DFT results

Formula, Symmetry, Method, Result
LaCuSi₃, No. 65, DFT-r2SCAN, Bader partial charge averaged over La sites 1.42 e; Bader partial charge averaged over Cu sites -0.44 e; Bader partial charge averaged over Si sites -0.33 e
DyPtGe₂, No. 71, DFT-r2SCAN, elastic stiffness constant C44 73.6 GPa; elastic stiffness constant C55 40.0 GPa; elastic stiffness constant C66 57.9 GPa
Rb2As3, Fmmm, r²SCAN+rVV10, E_above_hull 0.0 meV/atom; cohesive energy 2.71 eV atom⁻¹; mass density 3.81 g/cc
Y₃MgAlS₇, No. 173, DFT-r2SCAN, electron occupation of the 4d subshell per yttrium atom 1.7; electron occupation of the 3p subshell per aluminum atom 1.6; electron occupation of the 3p subshell per sulfur atom 4.9; S 3p-band center vs. VBM (occupied states) -2.10 eV